First-principles data

Crystal & Space group & Functional & Formation energy from the elements [eV per atom] & observed \\
\hline
AlO3Y & Cm & PBEsol & -3.2 & AlO3Y (perovskite, Pnma): formation enthalpy -1813.4 kJ/mol (298 K) \\